Simulation summary

When the reaction [C2H3O2]* + Ru(EtCp)(dmpd) → dmpd* + [C2H3O2]Ru(EtCp) (Ru(EtCp)(dmpd) = (2,4-dimethylpentadienyl)(ethylcyclopentadienyl)ruthenium) at a full inhibitor layer of acetic acid (bound by AcOH + OH* → C2H3O2* + H2O; 3.4 per nm²), less one molecule per cell, on amorphous SiO2 with 4.1 OH per nm² (1.45 nm² cell, gas at 10 Pa) is calculated with transition-state theory on optB88-vdW//r2SCAN+rVV10 (remark: not checked against measurements; a higher saddle may lie on the way; from a constrained structure, not a true saddle; one patch of a glass that a learned potential made; the slab has a lower form; with estimated vibrations), the base-10 logarithm of the unimolecular rate constant from the adsorbed state in s⁻¹ at 250 °C is -26.4.
We ran PBE0-D3(BJ) on the gas-phase reaction GeCl3(OEt) → GeCl3(OH) + C2H4 (remark: not checked against measurements) and found that its ΔrH(298 K) is 74.1 kJ/mol and its ΔS(298 K, 1 bar) for the reaction is 166 J/(mol K).
We ran r2SCAN+rVV10 on AlMe3 adsorbed on Si(100)-(2×1), with one NH2 and one H on each dimer, and every NH2 on the same side of the row (coverage 0.85 per nm², intact) and found that its shortest Al_ads–N_surf bond distance is 2.04 Å and its largest change in d(Al–C) from the free to the adsorbed molecule is 0.040 Å.
When (cyclopentadienyl)tris(dimethylamido)hafnium adsorbed on a full inhibitor layer of trimethoxy(propyl)silane (bound by Si(nPr)(OMe)3 → SiC5H13O2* + CH2O* + ½ H2; 2.0 per nm²) on clean W(110) (1.48 nm² cell) is calculated with r2SCAN+rVV10, the closest H···H contact between the adsorbed molecule and the inhibitor layer is 2.04 Å, the z-position of the precursor Hf relative to the top heavy atom of the undisturbed layer is 1.3 Å and the q_Bader of the adsorbed molecule is 0.02 e.
We ran r2SCAN+rVV10 on a gain peak (mostly the antisymmetric C-H stretch of CH3 bonded to Si) in the infrared difference spectrum (after less before, reacting groups only, field normal to the surface, 20 cm-1 line width) of the step O-H* + SiMe3Cl → O-SiMe3* + HCl on hydroxylated α-Al2O3(0001) (15.3 bridging OH/nm²) (1.4 nm² cell) (remark: such values missed their lab check in r2SCAN+rVV10; the product may have lower forms) and found that its harmonic wavenumber is 3085 cm^-1.
When the gas-phase reaction MoOF4 + SiH3OH → MoO(OSiH3)F3 + HF (second reactant: a molecular model of a lone silanol, in its smallest model; surface modeled: silica) is calculated with ωB97M-V//ωB97X-D3(BJ) (remark: not checked against measurements), the reaction enthalpy ΔHr (298 K) is 0.3 kJ/mol, the Gibbs free energy change for the reaction at 100 °C and 1 bar is 2.6 kJ/mol, the Gibbs free energy change for the reaction at 200 °C and 1 bar is 4.1 kJ/mol, the Gibbs free energy change for the reaction at 300 °C and 1 bar is 5.7 kJ/mol and the Gibbs free energy change for the reaction at 400 °C and 1 bar is 7.3 kJ/mol.
When interstitial hydrogen neighboring interstitial nitrogen (H_i–N_i) in monoclinic hafnium oxide (net spin 1 μB at charge +1 and 0 μB at charge 0, in a metastable form at charge +1) is calculated with HSE06 (remark: one charge is never the lowest (negative U)), the (+1/0) donor level above the valence band is 1.38 eV and the (+1/0) donor level below the conduction band is 4.34 eV.
We ran rev-vdW-DF2 on SiClF3* on Si-terminated Mo3Si(110) (remark: this method missed its lab check on binding energies) and found that its harmonic ΔG_ads at 200 °C, 10 Pa is 0.88 eV, its harmonic ΔG_ads at 300 °C, 10 Pa is 1.11 eV and its harmonic ΔG_ads at 400 °C, 10 Pa is 1.33 eV.